Calculated properties

Formula  Symmetry  System  Method  Remark  Result
a vacancy of O beside a vacancy of O in the same plane in free-standing monolayer SnO  -  -  hybrid DFT (HSE06)  not checked against measurements  formation enthalpy of the neutral defect with respect to O2(g) 7.60 eV; formation energy of the neutral defect under Sn-rich conditions 2.89 eV; formation energy of the neutral defect under O-rich conditions 7.60 eV
amorphous indium gallium zinc oxide with an atomic ratio of In:Ga:Zn = 1:1:4  -  Zn atom (neighbours O at 1.96, 1.97 and 2.08 Å; H at 1.65 Å; nearest metal Zn at 2.87 Å; 1.65 Å from the defect) at interstitial H (charge -1; as H on metal; nearest metals Zn at 1.7 Å, In at 2.0 Å, Zn at 2.4 Å, Zn at 3.1 Å and Ga at 3.3 Å)  LAK ΔSCF on r2SCAN geometries  not checked against measurements; a learned potential made the glass; usually not the lowest form at this charge; without the cell's charged background, about 0.2 eV higher per unit of positive charge  Zn 2p binding energy relative to the average for zinc in the defect-free film 0.23 eV
SiCl4 adsorbed on hydroxylated rutile SnO2(110), with 4.7 terminal OH and 4.7 bridging OH per nm²  -  coverage 0.78 per nm², intact  rev-vdW-DF2//r2SCAN+rVV10  not checked against measurements; depends on the slab's thickness  E_ads (negative for stable adsorption) -0.37 eV
amorphous indium gallium zinc oxide with an atomic ratio of In:Ga:Zn = 1:4:1  -  O atom (neighbours Ga at 1.82 Å (which has 3 O), Ga at 1.99 Å (5 O), In at 2.18 Å (5 O); 5.64 Å from the defect) at an O vacancy holding one H (charge 0; as H on metal; the missing O was bonded to 1 In, 1 Ga and 2 Zn; nearest metals Zn at 1.7 Å, Zn at 1.9 Å, Ga at 2.2 Å, In at 2.4 Å and Ga at 3.5 Å)  HSE06 on r2SCAN geometries  not checked against measurements; a learned potential made the glass; this form is never the stable one in HSE06  ¹⁷O isotropic hyperfine coupling constant -45.9 MHz; principal ¹⁷O HFCC (smallest in magnitude) -28.6 MHz; intermediate-magnitude principal component of the oxygen-17 hyperfine interaction -29.0 MHz; principal ¹⁷O hyperfine coupling constant of largest magnitude -80.1 MHz
HF on Si0.5Ge0.5(100) where every dimer has OH on its Si atom and H on its Ge atom, these alternating sides along the row  -  undissociated, 0.82 molecules/nm²  RPA+rSE@PBEsol//r2SCAN+rVV10  not checked against measurements; one random arrangement of the alloy  E_ads (negative for stable adsorption) -0.68 eV
reaction Ti(N(CH3)2)3(Cp)* → Ti(cyclo[CCHCHCHCH])(N(CH3)2)3* + H* on Si-terminated C49-TiSi2(021) (axes a < c < b)  -  -  rev-vdW-DF2  this method missed its lab check  intrinsic activation energy of the surface step, from the adsorbed reactant 0.82 eV; transition-state energy referenced to the vapor-phase reactant -0.41 eV
amorphous InGaZnO4 cooled from the melt at 270 K/ps  -  O atom (of a hydroxyl; neighbours Ga at 2.01 Å (which has 4 O), Zn at 2.09 Å (5 O), In at 2.23 Å (5 O); H at 0.975 Å; 0.98 Å from the defect) at an O vacancy holding two H (charge +2; as one H on metal and a hydroxyl; the missing O was bonded to 2 In, 1 Ga and 1 Zn; nearest metals Ga at 1.7 Å, Zn at 2.2 Å, In at 2.3 Å, In at 2.3 Å and In at 3.7 Å)  HSE06 on r2SCAN geometries  such values missed their lab check; a learned potential made the glass  electric quadrupole coupling constant C_Q of the O-17 nucleus -5.87 MHz; electric-field-gradient (EFG) asymmetry η 0.49
the gas-phase silylation GeCl4 + SiH4 → GeCl3SiH3 + HCl  -  -  transition-state theory with Eckart tunneling on ωB97M-V//ωB97X-D3(BJ)  not checked against measurements  log10(k_∞/k_coll) at 100 °C -37.3; log10(k_∞/k_coll) at 200 °C -30.1; log10(k_∞/k_coll) at 300 °C -25.4; log10(k_∞/k_coll) at 400 °C -22.0
Cu diffusion along the Σ5 (210)[001] symmetric tilt grain boundary in fcc Al  -  -  DFT (r2SCAN)  this method missed its lab check  segregation energy relative to the most stable site in bulk Al (negative = favourable) -0.57 eV
transition state of the gas-phase ligand metathesis of MoF6 with BCl3 yielding MoClF5 and BCl2F  -  singlet channel, step 1 out of 2  ωB97X-D3(BJ)  -  d(Mo–F) for the bond broken by the reaction 1.95 Å; Mo-F MBO (bond broken on reaction) 0.62; d(B–Cl) for the bond broken by the reaction 1.82 Å; B-Cl MBO (bond broken on reaction) 1.01; r_Mo–Cl (bond formed during the reaction) 2.87 Å; Mayer bond order of the new Mo–Cl bond made by the reaction 0.45
loss of one H atom from adsorbed CH3OH to the Mo(110) surface, leaving CH3O* and H*, at a fluorine precoverage of 7.1 atoms per nm²  -  surface cell area 1.12 nm²  r2SCAN+rVV10//rev-vdW-DF2  the same calculation in rev-vdW-DF2 missed its lab check on clean surfaces' barriers; the barrier may be too high, as the path starts above the reactants' lowest state; the layer rearranges into a higher form than its reference, and a lower one may exist  intrinsic activation energy of the surface step, from the adsorbed reactant 0.62 eV; E_a,rev (from separately adsorbed products) 1.86 eV; difference in gas-referenced transition-state energy between the covered and clean surfaces (covered − clean) 0.22 eV
β-Si3N4  -  complex of a C atom occupying a Si lattice site and a C atom occupying a Si lattice site (C_Si–C_Si), charge +1, spin 1/2, about Cs symmetry, nucleus: C with 3 N at 1.36 to 1.40 Å, part of the defect, 2.67 Å from the atom with the most spin  r2SCAN on HSE06 geometries  in a test radical the isotropic part was over 25% off the all-electron value  ¹³C isotropic hyperfine parameter a_iso 0.25 MHz; anisotropic ¹³C HFC A_aniso (A∥ = A_iso + 2A_aniso) 0.77 MHz
initially uncovered monoclinic-phase ZrO2 (-111) facet following adsorption of 10.5 HF per square nanometre  -  reaction HF(g) → HF(surface, split or whole), 1.33 nm² surface cell  HSE06//r2SCAN+rVV10  not checked against measurements; a rebuilt layer, which a real surface needn't reach  average reaction energy from zero to this coverage -1.28 eV; interval-averaged reaction energy (coverage from 6.8/nm² to the current coverage) -0.71 eV
2H-WSe2  #194  B at an interstitial site (B_i)  G₀W₀@r2SCAN + r2SCAN+rVV10 relaxation energies  a lower state may be missing; a charge may not be stable; not converged with the cell's size; not checked against measurements  (0/+) donor level above the valence band 0.57 eV; (-/0) acceptor level above the valence band 0.83 eV
gas-phase complex formed between MoF6 and cyclic NHSiH2NHSiH2 before they react to yield Mo(NHSiH2NHSiH2F)F5  -  singlet; second reactant: a molecular model of a silazane ring of two Si; surface modeled: silicon nitride  PBE0-D3(BJ)//ωB97X-D3(BJ)  not checked against measurements; a structure keeps a stray imaginary mode  ΔH(298 K) relative to separated reactants -30.6 kJ mol⁻¹
Ta segregant at the N-terminated Ru(0001)/TiN(111) coincidence interface  -  lowest-energy site, one solute atom per 1.01 nm², 16:13 surface unit cell match, twist angle 13.9°, TiN strain 0.3% and 0.3%  DFT (r2SCAN)  an idealized interface, with no sites tried inside the TiN  smallest Ta-N spacing around the Ta solute 2.12 Å; smallest Ta-Ru spacing around the Ta solute 2.68 Å; Ta solute charge from Bader analysis 1.79 e; Voronoi volume of the Ta solute 12.5 Å³
amorphous In-Ga-Zn oxide (In:Ga:Zn = 5:1:6)  -  O atom (bonded to 4 Zn; 3.05 Å from the defect) at an O vacancy holding one H (charge -1; as H on metal; the missing O was bonded to 2 In and 2 Zn; nearest metals Zn at 1.9 Å, In at 2.1 Å, In at 2.1 Å, Zn at 2.5 Å and In at 3.2 Å)  DFT (r2SCAN)  such values missed their lab check; a learned potential made the glass; it may ionize in a larger cell; metals trap two of the electrons, and in HSE06 such forms are almost never as stable as charge +1  electric quadrupole coupling constant C_Q of the O-17 nucleus -1.51 MHz; electric-field-gradient (EFG) asymmetry η 0.35
amorphous indium gallium zinc oxide with an atomic ratio of In:Ga:Zn = 4:2:3  -  Zn atom (bonded to 4 O; 3.11 Å from the defect) at an O vacancy holding one H (charge -1; as H on metal; the missing O was bonded to 3 In; nearest metals In at 1.7 Å, In at 2.1 Å, In at 2.3 Å, Ga at 3.0 Å and Zn at 3.1 Å)  DFT (r2SCAN)  not checked against measurements; a learned potential made the glass; it may ionize in a larger cell; metals trap two of the electrons, and in HSE06 such forms are almost never as stable as charge +1; without the cell's charged background, about 0.2 eV higher per unit of positive charge; with the core hole its sign may differ  initial-state chemical shift of the Zn 1s binding energy from its mean in the defect-free film 0.03 eV; initial-state Zn 1s core-level binding energy shift relative to the same atom in the defect-free structure 0.22 eV
AlMe3 adsorbed on bare bixbyite Y2O3(111)  -  undissociated, 0.52 molecules/nm²  r2SCAN+rVV10  -  shortest bond from adsorbate C to surface Y 2.74 Å; shortest bond from adsorbate Al to surface O 1.80 Å; largest change in Al–C bond distance upon adsorption 0.096 Å; largest change in C–H bond distance upon adsorption 0.013 Å
single Ba atom inserted into an amorphous SiCN:H network with 39 at.% H  -  charge state q = +1, electron chemical potential at midgap, average over the cells' most stable sites  PBEsol on r2SCAN geometries  not checked against measurements; the glass is a bond-switching model; charge or spin leaves the guest in some cells; the glass settled further in some cells; this method may prefer other sites  incorporation energy with respect to bulk Ba 0.05 eV; dissolution energy with respect to a free Ba atom -2.06 eV
the gas-phase insertion HfF4 + SiCl2 → Hf(SiCl2F)F3  -  -  r2SCAN-D4//ωB97X-D3(BJ)  the same calculation in ωB97M-V missed its lab check on transition metals' reaction enthalpies  ΔH_rxn at 298 K -70.4 kJ mol⁻¹
TiO2 in the rutile structure  -  (110) film clamped to the lattice of SnO2, space group Ima2  DD-PBE0 on r2SCAN+rVV10 geometries  not checked against measurements  theoretical band gap E_g 3.4 eV
wurtzite ZnO  -  Bi atom occupying a Zn lattice site (Bi_Zn), most stable configuration of each charge state  DFT (r2SCAN)  not checked against measurements  minimum principal component of the elastic dipole tensor, charge state +1, Fermi level at the valence band maximum (positive for expansion) 13.7 eV; middle eigenvalue of the elastic dipole tensor, charge state +1, E_F at the valence band maximum (positive for lattice expansion) 14.6 eV; P_1 in the +1 charge state for E_F = E_v (elastic dipole principal values ordered P_1 ≥ P_2 ≥ P_3, positive for dilatation of the crystal) 14.6 eV
Si  #227  under uniaxial strain perpendicular to (100), in-plane lattice parameters fixed  DFT (r2SCAN)  -  in-plane normal stress in the [010] direction at the highest stress (tensile positive, compressive negative) 4.66 GPa; tension-positive in-plane direct stress at right angles to [010] at the highest stress reached 4.66 GPa; shortest Si–Si bond length at peak stress among bonds present in the unstrained crystal 2.61 Å; max. Si-Si interatomic distance at max. stress (zero-strain neighbor list) 2.61 Å